{"formula": "KLiZnTe2", "sg": "I-4m2", "xc": "PET-OMat-S (machine-learned potential)", "remark": "without LO-TO splitting", "highest optical phonon frequency at Γ [cm^-1]": 322}
{"formula": "Ru2Ta2C3", "sg": "P-1", "xc": "HSE06", "calculated bandgap energy [eV]": 0.00}